Calculations on AlVO₃ [R3̄] ((0001) in-plane biaxial strain of -3%) with optB86b-vdW yield an average DOS within approximately ±0.2 eV of the Fermi level of 0.372 states/eV per atom, a DOS spin polarization near E_F of -85.74 % and a largest local magnetic moment (spin contribution) of 0.867 μB. With rev-vdW-DF2, we obtain for galena (PbS) (under uniaxial strain of +2.4% in the [001] direction) a m_h* (harmonic average over directions) of 0.142 m₀. Measurements on unstrained PbS (Fm-3m) find a hole mass of 0.1 m_e (approximate). Calculations on TiCaO₂S [P3m1] with PBE yield a formation energy per atom of -2.51 eV atom⁻¹. With LAK, we obtain for Zn₃As₂ [Pn3̄m] (at 3 GPa) (remark: doubtful) an average DOS within approximately ±0.2 eV of the Fermi level of 0.102 states/eV per atom. Calculations on Ti₃NbO₈ [C2/m] (under uniaxial strain of -1.2% in the [100] direction) with PBE yield a lattice parameter a of 9.300 Å, a b of 5.992 Å, a lattice parameter c of 4.741 Å, a density of 4.583 g/cm3, a mean NN distance of 1.983 Å and a shortest bond length from Nb to its first coordination sphere of 2.001 Å. With PBE, we obtain for SiTi [Fm3̄m] a volume of 16.5 A^3/atom. With PBE+D3(BJ), we obtain for 2H-WSe₂ ((0001) in-plane biaxial strain of +2.4%) an out-of-plane strain ε_⊥ for the (0001) orientation of -0.894 %. With WC, we obtain for CdZnTe₂ [P4̄m2] (at 4.5 GPa) a calculated minimum vertical band gap of 0.983 eV. With HSE06, we obtain for GaInBi₂O₆ [P6̄m2] a calculated energy gap of 2.35 eV. With PBE, we obtain for Ga₈Mn₃Er₄Ge₈ [P4/mmm] a lattice parameter a of 6.096 Å and a lattice parameter c of 11.01 Å. Calculations on GeSi₂ [I4̄m2] ((001) in-plane biaxial strain of +0.5%) with HSE06 yield a calculated minimum vertical band gap of 1.103 eV. With HSE06@PBE, we obtain for Ag₃PS₃ [R3c] (at the lattice parameters of Ag₃AsS₃) a calculated energy gap of 2.21 eV. With PBE, we obtain for HfTi₃CN₃ [R3m] ((0001) in-plane biaxial strain of -1%) an average DOS within approximately ±0.2 eV of the Fermi level of 0.356 states/eV per atom, an E(ε) − E(0) of 3.661 meV per atom and an average in-plane stress (tensile positive) of -5.576 GPa. Calculations on Zn₄CdS₅ [I4̄m2] with MACE-MPA-0 (machine-learned potential) yield a formation energy per atom of -0.77 eV atom⁻¹. With r2SCAN0, we obtain for B2NP [R3m] a calculated energy gap of 1.99 eV. With MACE-MPA-0 (machine-learned potential), we obtain for HfSnTiN3 [P3m1] a volume of 13.4 A^3/atom. With PBE, we obtain for ZrGeSi₂O₈ [Cmm2] a calculated minimum vertical band gap of 2.507 eV. With PBEsol, we obtain for FePd [R3̄m] a magnetic moment of 1.56 Bohr magnetons per atom. Measurements on FePd (disordered fcc, Fm-3m) find a saturation moment per atom of 1.5 μB (298 K, atomically disordered). Calculations on Sn₃ZrSe₈ [R3̄m] (at the lattice parameters of ZrSn₃S₈) with PET-OMAD-S (machine-learned potential) yield an incompressibility of 56 GPa. Calculations on TaBiSr₂O₆ [P4/mmm] with LDA (remark: without LO-TO splitting) yield a maximum zone-center phonon frequency (no LO-TO splitting) of 809 1/cm. With r2SCAN+rVV10, we obtain for NbTaK₂O₆ [P4/mmm] (+2.4% shear, axes [100] and [001]) (remark: doubtful) an electron band mass of 0.42 m₀. With EAM (force field), we obtain for Co3Pt2Pd2 [I4/mmm] (remark: doubtful: it relaxed to a cell whose proportions differ from the given one's by over 8%) an elastic stiffness constant C44 of 97.46 GPa, a Poisson's ratio (Voigt–Reuss–Hill average) of 0.385, a polycrystalline P-wave velocity of 4.655 km s⁻¹, a polycrystalline transverse sound velocity of 2.011 km s⁻¹ and a Debye temperature derived from elastic moduli of 287.8 K. Calculations on ScYSi₂O₇ [C2] (under uniaxial strain of +2% in the [100] direction) with PBEsol yield a volume of 12.2 A^3/atom. Calculations on LiRu3Si2 [P6/mmm] with PBEsol yield a volume of 15.4 A^3/atom.